Calculated properties

According to MACE-MPA-0 (machine-learned potential), orthorhombic HfGe₃Zr₄N₂ (Fmmm, No. 69) (remark: doubtful: it relaxed to a cell whose proportions differ from the given one's by over 8%) has a formation energy from the elements of -0.41 eV per atom.
At the optPBE-vdW level, tetragonal Ca₂MgNSb (P4/mmm, No. 123) shows a formation energy from the elements of -1.05 eV per atom.